DFT results

* Ca3Pt2In3 [P-62m], (10-10) surface, 6.4 Å film: DFT-PBEsol work function φ 3.0 eV
* Fe11Si [Cmmm], (010) surface, 11.8 Å film: hybrid DFT (HSE06) (remark: doubtful) work function φ 4.7 eV
* Co2CuSn4 [R-3m], (10-11) surface, 3.5 Å slab: hybrid DFT (HSE06) work function φ 4.3 eV
* Ru2Ni3Cu2 [R-3m], (11-20) surface, 5.2 Å slab: DFT (r2SCAN) work function φ 4.3 eV